DFT results

formula & space group & system & method & result \\
\hline
Ti2Sn & I4/mmm & (001) surface, 13.5 Å film & PBEsol & workfunction 3.69 eV \\
Nb3Ir & Pm-3n & Li substituting for Ir, 1 in 8 & PBEsol & density of electronic states g(E) within roughly 0.4 eV on either side of the Fermi level 0.806 states/eV per atom \\
tistarite (Ti$_{2}$O$_{3}$) & - & Pb on the Ti site, substituted fraction x = 1/16 & r2SCAN & unit-cell parameter a 5.172 Å; unit cell dimension c 13.76 Å; doped-site bond distance d$_{avg}$, averaged over the 6 nearest neighbours 2.403 Å; relative change in mean atomic volume 3.008 % \\
AgAlSnSe4 & Imma & - & SevenNet-0 (machine-learned potential) & V/N 24.8 Å3/atom \\